Simulation summary

As4MnS7 (C2/m)
functional: r2SCAN+rVV10
CBM effective mass: 0.27 m_e

Br6Fr2LiPu (Fm-3m)
functional: r2SCAN+rVV10 shifted to the HSE06 gap
threshold energy for direct absorption of 10 per micrometer: 5.84 eV
linear absorption coefficient (direct transitions, 589 nm): 0.00 per μm
photovoltaic efficiency limit of a 0.5 μm film from direct optical transitions: 0.3 %

Y3Pd12Al (P4/mmm)
functional: r²SCAN
⟨V_Bader⟩(Y): 13.2 Å3
⟨V_Bader⟩(Pd): 18.1 Å3
⟨V_Bader⟩(Al): 7.6 Å3

Br4CoCsTl (P2_1/m)
functional: r2SCAN+U+rVV10
conduction-band density-of-states effective mass: 12 m_e
N_C (300 K): 1e+21 cm^-3
spacing of the two lowest conduction bands in the spin channel of the CBM: 0.01 eV
hole eff. mass: 1.3 m_e
m_dh*: 1.4 m_e
300 K effective density of valence-band states N_V: 4.1e+19 cm^-3

Cl5Cs3Cu (Ibam)
functional: HSE06
theoretical minimum direct band gap: 2.33 eV

Sr3Al2TiO9 (P-3m1)
functional: r²SCAN
ρλ product along the least favorable axis: 36.8 ×10⁻¹⁶ Ω m²
transport spin polarization: -98 %

Co3Ga2Ti (P-3m1)
functional: r²SCAN
minimum cobalt–gallium bond distance d_min: 2.48 angstrom
minimum titanium–cobalt bond distance d_min: 2.50 angstrom

FeNdSi (P4/nmm)
functional: r²SCAN
ε″ (interband, 3 eV): 10
ε″ (interband, 5 eV): 9.4

MnO6PdRu (C2/c)
functional: r2SCAN+U
electron effective mass along the b axis: 1.4 m_e
electron effective mass at 14° from c*: 2.1 m_e
electron effective mass along a direction 14° from [100]: 2.3 m_e

Cu3InSc4 (R-3m)
functional: r²SCAN
PDOS(E_F) of scandium 3d orbitals per eV per atom of Sc: 0.92
PDOS(E_F) of copper 3d orbitals per eV per atom of Cu: 0.13
PDOS(E_F) of indium 5s orbitals per eV per atom of In: 0.019
PDOS(E_F) of indium 5p orbitals per eV per atom of In: 0.41

Ti2S3 (P21/m)
functional: r²SCAN
Re(ε) at 633 nm: 5.8
imaginary part of the dielectric constant at a wavelength of 633 nm: 6.6

BaO9Ti4 (Pmmn)
functional: HSE06
theoretical minimum direct band gap: 4.68 eV
theoretical E_g^SOC: 4.43 eV
experimental value: band gap 3.7 eV